Simulation summary

With DD-RSH-CAM, we obtain for copper zinc silicon sulfide (Cu2ZnSiS4) in Pmn21, No. 31 ((001) biaxial strain, ε∥ = +1.5%, ε⊥ = 0) a calculated smallest direct gap of 3.182 eV. Measurements on unstrained Cu2ZnSiS4 (wurtz-stannite, Pmn21) find a smallest direct gap of 3.48 eV (single crystal, E parallel to c, extrapolated to 0 K, piezoreflectance).
With r2SCAN, we obtain for Hf2TiSiC4 in P3m1, No. 156 a calculated smallest direct gap of 1.303 eV.
Calculations on KRb3Pt2H4 in P-4m2, No. 115 with AM05 yield a calculated smallest direct gap of 1.846 eV.
Calculations on ScGe2TaO8 in I-4m2, No. 119 with HSE06 yield a calculated smallest direct gap of 5.928 eV.